First-principles data

formula & symmetry & case & functional & remark & result \\
\hline
InAlAs2 & P-3m1 & (10-10) surface, 13.3 Å film & r²SCAN+D4 & doubtful: it includes the strain energy of another functional's geometry & surface energy 0.72 J/m2 \\
Ta3CN2 & No. 44 & - & PBEsol & - & formation energy -1.01 eV/atom \\
NbTa2Si6 & No. 21 & - & PBEsol & - & volume 14.3 Å³/atom \\
B27 TiSi(001) slab & - & 9.9 Å slab & PBEsol & - & surface energy 2.70 J/m2 \\
TiW5 & Cmmm & (010) surface, 6.7 Å film & PET-MAD-S 1.6 (machine-learned potential) & - & surface energy 3.51 J/m2 \\
Mn2Fe2Co10NiPd & I4/mmm & - & PBEsol & - & formation energy 0.06 eV/atom \\
CdSr2BaGe4Si & No. 8 & - & r2SCAN & doubtful: it includes the strain energy of another functional's geometry & energy of mixing from Sr3CdGe4Si and Ba3CdGe4Si in the Cm structure 10.60 meV/atom \\
NiCoSi4 & No. 166 & - & PBE & - & lattice constant a 3.805 Å; lattice constant c 37.40 Å \\
WGeSi(110) slab & No. 107 & 9.2 Å slab & rev-vdW-DF2 & - & work function 4.60 eV \\
Ni2GeSi & No. 11 & - & PBE & - & lattice constant a 5.291 Å; lattice constant b 3.406 Å; lattice constant c 5.764 Å; density 6.973 g/cm³; mean distance to the nearest neighbour 2.316 Å; β of the conventional cell 90.06 ° \\
SnMg4SiGe2O12 & No. 1 & - & PBEsol & doubtful & hole mass (harmonic mean over directions) 4.118 m_e \\
PdTiSi(110) slab & No. 216 & 4.1 Å slab & PBEsol & - & surface energy 2.06 J/m2 \\
AlGaNAs & No. 156 & aluminum-site zinc, doped with 11.1% zinc & PBEsol & - & density of states within about 0.4 eV of the Fermi level 0.110 states/eV per atom \\
RuMoN2 & No. 58 & - & PET-MAD-S 1.6 (machine-learned potential) & - & volume 9.9 Å³/atom \\
GaIn5Te2Se4 & - & free-standing 2D crystal & AM05 & - & formation energy -0.45 eV/atom \\
CdZnBe2O4 & No. 6 & - & PBEsol & doubtful & hole mass (harmonic mean over directions) 0.940 m_e \\
MoW & No. 65 & - & PBEsol & - & density of states within about 0.2 eV of the Fermi level 0.526 states/eV per atom; mean Fermi velocity 7.993 10⁵ m/s \\
Ga4As3P & No. 215 & - & PBEsol & - & volume 22.0 Å³/atom \\
GaBSbP & I212121 & - & GLLB-SC & doubtful: the gap is so narrow that the bands may be inverted & hole mass (harmonic mean over directions) 0.188 m_e \\
GaCaGeH(11-20) slab & No. 156 & 10.4 Å slab & LDA & doubtful: it includes the strain energy of another functional's geometry & surface energy 1.05 J/m2 \\
AgBa2Sb(110) slab & No. 225 & 8.9 Å slab & PBE & - & mean distance to the nearest neighbour 3.553 Å; distance between the film's outermost nuclei 5.782 Å; shortest distance between two atoms 3.534 Å \\
Ge2SSe & Pmc21 & sheet, 2 layers & rev-vdW-DF2 & - & cleavage energy 0.51 J/m2 \\
BiSnCuAu(11-20) slab & No. 156 & 4.4 Å slab & r2SCAN & - & mean distance to the nearest neighbour 2.588 Å; distance between the film's outermost nuclei 2.678 Å; shortest distance between two atoms 2.549 Å \\
SnPb4S2Se3 & No. 166 & - & SevenNet-0 (machine-learned potential) & - & bulk modulus 46 GPa \\
Sb2Te3 & No. 166 & antimony-site tin, doped at 1 in 14, biaxially strained by -1% in the (0001) plane & revPBE+D3(BJ) & doubtful: it includes the strain energy of another functional's geometry & substitution energy -0.41 eV \\
Bi4SSe3Te2 & C2/m & sheet, 1 layer & optB86b-vdW & - & calculated band gap 0.82 eV \\
PtPdGeSi & Pmn21 & - & PBE & - & density of states within about 0.2 eV of the Fermi level 0.272 states/eV per atom \\
Cu2AuTi(110) slab & No. 123 & 4.5 Å slab & PBEsol & - & surface energy 1.47 J/m2 \\
c-Si(110) slab & - & 9.6-Å-thick slab passivated with hydrogen & rSCAN & - & surface energy relative to the bulk and H2 molecules 0.116 J/m² \\
ZnCdO2(11-20) slab & No. 156 & 6.9 Å slab & WC & - & electron affinity 4.99 eV \\
MgZnO2 & R-3m & (11-20) surface, 7.6 Å film & SevenNet-l3i5+D3(BJ) (machine-learned potential) & - & surface energy 2.14 J/m2 \\
alpha-quartz SiO2 & P3121 & H substituting for O, 1 in 18 & optB86b-vdW & doubtful: it includes the strain energy of another functional's geometry & substitution energy 6.83 eV \\